Computed values

a mean-field microkinetic model on r2SCAN+rVV10//rev-vdW-DF2 (worse than guessing on published processes) run on thermal ALD of Ru on Ru(0001) from [RuCl2(CO)3]2, then HCHO, doses: 10 Pa for 2 s then 100 Pa for 10 s, with 5 s purges (remark: this model missed its lab check; the model has no sink for the precursor's carbon, so any that stays limits growth; self-limited growth) finished: net Ru GPC at 300 °C = 1.4 atoms/nm²